Computed values

| crystal | symmetry | method | result |
|---|---|---|---|
| C9H4ClErN2O8 | P-1 | r2SCAN+rVV10 | electrons per atom (filled shells, Er 5d) 1.1; band centre from the valence band top (filled shells, Er 5d) -5.27 eV; electrons per atom (filled shells, C 2p) 2.5; band centre from the valence band top (filled shells, C 2p) -5.08 eV; electrons per atom (filled shells, O 2p) 4.6; band centre from the valence band top (filled shells, O 2p) -4.25 eV |
| CsRb2EuF6 | C2/m | r2SCAN | electrons per atom (filled shells, Eu 4f) 6.1; band centre from the valence band top (filled shells, Eu 4f) -0.60 eV; electrons per atom (filled shells, F 2p) 5.7; band centre from the valence band top (filled shells, F 2p) -2.50 eV |
| AlGe | Cmc21 | r2SCAN | electrons per atom (filled shells, Al 3p) 1.8; band centre from the Fermi level (filled shells, Al 3p) -4.03 eV; electrons per atom (filled shells, Ge 4s) 1.3; band centre from the Fermi level (filled shells, Ge 4s) -8.40 eV; electrons per atom (filled shells, Ge 4p) 2.9; band centre from the Fermi level (filled shells, Ge 4p) -2.74 eV |
| Rb2CuHgCl5 | Cmc21 | r2SCAN+rVV10 | electrons per atom (filled shells, Rb 4p) 6.0; band centre from the valence band top (filled shells, Rb 4p) -10.73 eV; electrons per atom (filled shells, Cu 3d) 9.8; band centre from the valence band top (filled shells, Cu 3d) -0.64 eV; electrons per atom (filled shells, Hg 5d) 10; band centre from the valence band top (filled shells, Hg 5d) -7.26 eV |
| Sr5AgO6 | C2/m | r2SCAN | electrons per atom (filled shells, Ag 4d) 9.6; band centre from the valence band top (filled shells, Ag 4d) -2.98 eV; electrons per atom (filled shells, O 2p) 5.3; band centre from the valence band top (filled shells, O 2p) -1.35 eV |
| Mn2TaGe | I4/mmm | r2SCAN | electrons per atom (filled shells, Ge 4p) 3.2; band centre from the Fermi level (filled shells, Ge 4p) -4.14 eV |
| Al2S3 | Cc | r2SCAN | electrons per atom (filled shells, Al 3p) 1.6; electrons per atom (filled shells, S 3p) 4.7; band centre from the valence band top (filled shells, S 3p) -2.50 eV |
| Ca2YNbO6 | P21/c | r2SCAN | electrons per atom (filled shells, Y 4d) 1.2; band centre from the valence band top (filled shells, Y 4d) -2.21 eV; electrons per atom (filled shells, Nb 4d) 2.5; band centre from the valence band top (filled shells, Nb 4d) -3.18 eV; electrons per atom (filled shells, O 2p) 5.1; band centre from the valence band top (filled shells, O 2p) -1.55 eV |
| Mn2RuZnN | P4/mmm | r2SCAN | electrons per atom (filled shells, Mn 3d) 5.6; band centre from the Fermi level (filled shells, Mn 3d) -3.19 eV; electrons per atom (filled shells, Ru 4d) 7.4; band centre from the Fermi level (filled shells, Ru 4d) -2.61 eV; electrons per atom (filled shells, Zn 3d) 10; band centre from the Fermi level (filled shells, Zn 3d) -7.52 eV |
| BaAg5Ga7 | Imm2 | r2SCAN | electrons per atom (filled shells, Ba 5p) 5.9; band centre from the Fermi level (filled shells, Ba 5p) -13.62 eV; electrons per atom (filled shells, Ag 4d) 9.8; band centre from the Fermi level (filled shells, Ag 4d) -5.38 eV; electrons per atom (filled shells, Ga 4s) 1.3; band centre from the Fermi level (filled shells, Ga 4s) -6.01 eV |
| RbLiNp2S4 | Cmcm | r2SCAN | electrons per atom (filled shells, Rb 4p) 6.0; band centre from the valence band top (filled shells, Rb 4p) -11.51 eV; electrons per atom (filled shells, Np 6d) 1.9; electrons per atom (filled shells, Np 5f) 4.2; band centre from the valence band top (filled shells, Np 5f) -0.72 eV; electrons per atom (filled shells, S 3p) 4.8 |
| HfNi9Ga2 | P4/mmm | r2SCAN | electrons per atom (filled shells, Ga 4p) 2.5; band centre from the Fermi level (filled shells, Ga 4p) -4.33 eV |
| C8H5NO8U | C2/c | r2SCAN+rVV10 | electrons per atom (filled shells, U 5f) 2.6; band centre from the valence band top (filled shells, U 5f) -1.66 eV; electrons per atom (filled shells, C 2p) 2.4; band centre from the valence band top (filled shells, C 2p) -5.24 eV; electrons per atom (filled shells, O 2p) 4.5; band centre from the valence band top (filled shells, O 2p) -2.80 eV |
| Zr2GaBi3 | P-4m2 | r2SCAN | electrons per atom (filled shells, Zr 4d) 3.1; band centre from the Fermi level (filled shells, Zr 4d) -1.75 eV; electrons per atom (filled shells, Ga 4s) 1.3; band centre from the Fermi level (filled shells, Ga 4s) -5.98 eV; electrons per atom (filled shells, Ga 4p) 2.2; electrons per atom (filled shells, Bi 6s) 1.7 |
| Ca2InGaS5 | Cmc21 | r2SCAN | electrons per atom (filled shells, In 5s) 0.9; band centre from the valence band top (filled shells, In 5s) -5.78 eV; electrons per atom (filled shells, In 5p) 1.6; electrons per atom (filled shells, Ga 4s) 0.9; band centre from the valence band top (filled shells, Ga 4s) -7.44 eV; electrons per atom (filled shells, Ga 4p) 1.7 |
| RbNaAgAs | P21/m | r2SCAN+rVV10 | electrons per atom (filled shells, As 4p) 4.5; band centre from the valence band top (filled shells, As 4p) -1.22 eV |
| TlTbTe2 | R-3m | r2SCAN+rVV10 | electrons per atom (filled shells, Te 5p) 4.5; band centre from the valence band top (filled shells, Te 5p) -2.77 eV |
| Sr2InNbO6 | P21/c | r2SCAN | electrons per atom (filled shells, O 2p) 5.1; band centre from the valence band top (filled shells, O 2p) -1.61 eV |
| Tl5CeSe4 | C2/m | r2SCAN+rVV10 | electrons per atom (filled shells, Tl 6s) 1.7; band centre from the Fermi level (filled shells, Tl 6s) -5.66 eV; electrons per atom (filled shells, Tl 6p) 1.1; electrons per atom (filled shells, Ce 5d) 1.8; electrons per atom (filled shells, Ce 4f) 1.2; band centre from the Fermi level (filled shells, Ce 4f) -0.34 eV |
| CsRb2Cd2Cl7 | I4/mmm | r2SCAN+rVV10 | electrons per atom (filled shells, Cs 5p) 6.0; band centre from the valence band top (filled shells, Cs 5p) -5.87 eV; electrons per atom (filled shells, Rb 4p) 6.0; band centre from the valence band top (filled shells, Rb 4p) -8.69 eV; electrons per atom (filled shells, Cd 4d) 10; band centre from the valence band top (filled shells, Cd 4d) -6.59 eV |
| TlPbO(AsO4) | C2/c | r2SCAN | electrons per atom (filled shells, Pb 6p) 0.8; band centre from the valence band top (filled shells, Pb 6p) -2.66 eV; electrons per atom (filled shells, As 4s) 0.6; band centre from the valence band top (filled shells, As 4s) -8.12 eV; electrons per atom (filled shells, As 4p) 1.2; band centre from the valence band top (filled shells, As 4p) -4.37 eV |
| Na2AgCrCl6 | P21/c | r2SCAN+U | electrons per atom (filled shells, Ag 4d) 9.9; band centre from the valence band top (filled shells, Ag 4d) -1.61 eV; electrons per atom (filled shells, Cr 3d) 4.4; band centre from the valence band top (filled shells, Cr 3d) -2.48 eV; electrons per atom (filled shells, Cl 3p) 5.6; band centre from the valence band top (filled shells, Cl 3p) -2.36 eV |
| BaIr2In9 | P6/mmm | r2SCAN | electrons per atom (filled shells, In 5p) 2.1; band centre from the Fermi level (filled shells, In 5p) -3.58 eV |
| LiCeIn2Cl6 | C2/m | r2SCAN+U | electrons per atom (filled shells, Cl 3p) 5.5; band centre from the valence band top (filled shells, Cl 3p) -3.10 eV |
| Ca2Au3Zn4In | P-4m2 | r2SCAN | electrons per atom (filled shells, Au 5d) 9.8; band centre from the Fermi level (filled shells, Au 5d) -4.98 eV; electrons per atom (filled shells, Zn 3d) 10; band centre from the Fermi level (filled shells, Zn 3d) -7.58 eV; electrons per atom (filled shells, In 5s) 1.6; band centre from the Fermi level (filled shells, In 5s) -5.73 eV |
| LaCuBN | P4/nmm | r2SCAN | electrons per atom (filled shells, La 5d) 1.7; band centre from the Fermi level (filled shells, La 5d) -3.23 eV; electrons per atom (filled shells, La 4f) 0.2; band centre from the Fermi level (filled shells, La 4f) -2.50 eV; electrons per atom (filled shells, Cu 3d) 9.6; band centre from the Fermi level (filled shells, Cu 3d) -3.41 eV |
| Cu(NO3)2·6H2O | P-1 | r2SCAN+U+rVV10 | electrons per atom (filled shells, N 2p) 1.8; band centre from the valence band top (filled shells, N 2p) -7.78 eV; electrons per atom (filled shells, H 1s) 0.4; band centre from the valence band top (filled shells, H 1s) -7.22 eV; electrons per atom (filled shells, Cu 3d) 9.2; band centre from the valence band top (filled shells, Cu 3d) -3.03 eV |
| Pt2InSi2 | C2/m | r2SCAN | electrons per atom (filled shells, Si 3p) 2.7; band centre from the Fermi level (filled shells, Si 3p) -4.90 eV |
| Ti2V2Ga3 | Cmmm | r2SCAN | electrons per atom (filled shells, Ga 4p) 2.4; band centre from the Fermi level (filled shells, Ga 4p) -3.41 eV |
| ScFe2BP | I4mm | r2SCAN | electrons per atom (filled shells, P 3p) 3.8; band centre from the Fermi level (filled shells, P 3p) -5.30 eV |
| HfZrPt4Al2 | P-6m2 | r2SCAN | electrons per atom (filled shells, Al 3p) 2.4; band centre from the Fermi level (filled shells, Al 3p) -3.56 eV |
| K3Pb2PaO6 | P-3m1 | r2SCAN | electrons per atom (filled shells, K 3p) 6.0; band centre from the valence band top (filled shells, K 3p) -12.43 eV; electrons per atom (filled shells, Pb 6s) 1.6; band centre from the valence band top (filled shells, Pb 6s) -6.01 eV; electrons per atom (filled shells, Pb 6p) 1.3; band centre from the valence band top (filled shells, Pb 6p) -2.11 eV |